We ran DFT-r2SCAN on Zn3Ca4Ge [R-3m, no. 166] and found that its reflectance (450 nm) is 54 %, its reflectance (550 nm) is 56 %, its reflectance (633 nm) is 58 % and its reflectance (650 nm) is 58 %. We ran DFT-r2SCAN on LaAu2Al5 [Immm] and found that its reflectance (450 nm) is 65 %, its reflectance (550 nm) is 61 %, its reflectance (633 nm) is 59 % and its reflectance (650 nm) is 58 %. We ran DFT-r2SCAN on Ca3Mg7Ga4 [C2/m] and found that its reflectance (450 nm) is 64 %, its reflectance (550 nm) is 63 %, its reflectance (633 nm) is 63 % and its reflectance (650 nm) is 64 %. We ran DFT-r2SCAN on Ga3Pd2NiSc3 [P-62m, no. 189] and found that its reflectance (450 nm) is 50 %, its reflectance (550 nm) is 57 %, its reflectance (633 nm) is 57 % and its reflectance (650 nm) is 56 %. We ran DFT-r2SCAN on Y2RhCu3 [Fmmm] and found that its reflectance (450 nm) is 56 %, its reflectance (550 nm) is 56 %, its reflectance (633 nm) is 58 % and its reflectance (650 nm) is 58 %. When Ag3Zn [I4/mmm] is calculated with DFT-r2SCAN, the reflectance (450 nm) is 56 %, the reflectance (550 nm) is 93 %, the reflectance (633 nm) is 95 % and the reflectance (650 nm) is 95 %. When Co5Ti4Sc [P4/mmm, no. 123] is calculated with DFT-r2SCAN, the reflectance (450 nm) is 54 %, the reflectance (550 nm) is 50 %, the reflectance (633 nm) is 49 % and the reflectance (650 nm) is 48 %. We ran DFT-r2SCAN on NiSmGe2 [Cmcm, no. 63] and found that its reflectance (450 nm) is 48 %, its reflectance (550 nm) is 46 %, its reflectance (633 nm) is 49 % and its reflectance (650 nm) is 50 %. We ran DFT-r2SCAN on Ti4ScN5 [Immm, no. 71] and found that its reflectance (450 nm) is 12 %, its reflectance (550 nm) is 52 %, its reflectance (633 nm) is 77 % and its reflectance (650 nm) is 79 %. When Hf4Zn2In5 [P2/m] is calculated with DFT-r2SCAN, the reflectance (450 nm) is 52 %, the reflectance (550 nm) is 54 %, the reflectance (633 nm) is 54 % and the reflectance (650 nm) is 54 %. When SnAuMg2Sr [I4mm, no. 107] is calculated with DFT-r2SCAN, the reflectance (450 nm) is 58 %, the reflectance (550 nm) is 62 %, the reflectance (633 nm) is 57 % and the reflectance (650 nm) is 56 %. When Hf2Mg [I4/mmm, no. 139] is calculated with DFT-r2SCAN, the reflectance (450 nm) is 53 %, the reflectance (550 nm) is 57 %, the reflectance (633 nm) is 56 % and the reflectance (650 nm) is 56 %. We ran DFT-r2SCAN on Ag4SbSe [P4/mmm, no. 123] and found that its reflectance (450 nm) is 33 %, its reflectance (550 nm) is 35 %, its reflectance (633 nm) is 40 % and its reflectance (650 nm) is 41 %. We ran r²SCAN+rVV10 on CuSrBaGe [R3m, no. 160] and found that its reflectance (450 nm) is 36 %, its reflectance (550 nm) is 37 %, its reflectance (633 nm) is 39 % and its reflectance (650 nm) is 40 %. When Rh2LaSi2 [P4/nmm, no. 129] is calculated with DFT-r2SCAN, the reflectance (450 nm) is 44 %, the reflectance (550 nm) is 43 %, the reflectance (633 nm) is 52 % and the reflectance (650 nm) is 53 %. We ran r²SCAN+rVV10 on La4GeTe3 [Cmmm, no. 65] and found that its reflectance (450 nm) is 26 %, its reflectance (550 nm) is 27 %, its reflectance (633 nm) is 28 % and its reflectance (650 nm) is 28 %.